First-principles data

r2SCAN run on cubic Y2O3 (space group No. 206), platinum diffusing interstitially, path: the lowest for long-range travel, charge +2 (remark: a rival form or path lies close; not checked against measurements) finished: migration energy E_m at ΔV/V_0 = -1.5% (hydrostatic) = 1.391 eV, migration energy E_m at ΔV/V_0 = +1.5% (hydrostatic) = 1.490 eV, minimum hopping barrier among orientations at ε_biaxial = -2% in the (001) plane = 1.156 eV, minimum hopping barrier among orientations at ε_biaxial = +2% in the (001) plane = 1.198 eV, diffusion barrier for the most favourable orientation under uniaxial [110] loading, strain -1% = 1.425 eV, diffusion barrier for the most favourable orientation under uniaxial [110] loading, strain +1% = 1.393 eV
r2SCAN run on cubic Sc2O3 (space group No. 206), diffusion of the Y_{Sc}-V_{Sc} complex, path: the lowest for long-range travel along one line, charge -3 (remark: a rival form or path lies close; not checked against measurements) finished: migration energy E_m at ΔV/V_0 = -1.5% (hydrostatic) = 2.713 eV, migration energy E_m at ΔV/V_0 = +1.5% (hydrostatic) = 2.695 eV, minimum hopping barrier among orientations at ε_biaxial = -2% in the (001) plane = 2.529 eV, minimum hopping barrier among orientations at ε_biaxial = +2% in the (001) plane = 2.445 eV, diffusion barrier for the most favourable orientation under uniaxial [110] loading, strain -1% = 2.693 eV, diffusion barrier for the most favourable orientation under uniaxial [110] loading, strain +1% = 2.614 eV
r2SCAN run on c-BAs, manganese diffusing interstitially, path: the lowest for long-range travel, charge 0 (remark: not checked against measurements) finished: migration energy E_m at ΔV/V_0 = -1.5% (hydrostatic) = 1.899 eV, migration energy E_m at ΔV/V_0 = +1.5% (hydrostatic) = 1.753 eV, minimum hopping barrier among orientations at ε_biaxial = -2% in the (001) plane = 1.919 eV, minimum hopping barrier among orientations at ε_biaxial = +2% in the (001) plane = 1.626 eV, diffusion barrier for the most favourable orientation under uniaxial [110] loading, strain -1% = 1.808 eV, diffusion barrier for the most favourable orientation under uniaxial [110] loading, strain +1% = 1.728 eV
RPBE run on Ni, diffusion of the Ta_{Ni}-V_{Ni} complex, path: the lowest for long-range travel (remark: this method missed its lab check) finished: migration energy E_m at ΔV/V_0 = -1.5% (hydrostatic) = 1.027 eV, migration energy E_m at ΔV/V_0 = +1.5% (hydrostatic) = 0.956 eV, minimum hopping barrier among orientations at ε_biaxial = -2% in the (111) plane = 1.044 eV, minimum hopping barrier among orientations at ε_biaxial = +2% in the (111) plane = 0.925 eV, diffusion barrier for the most favourable orientation under uniaxial [100] loading, strain -1% = 0.953 eV, diffusion barrier for the most favourable orientation under uniaxial [100] loading, strain +1% = 0.928 eV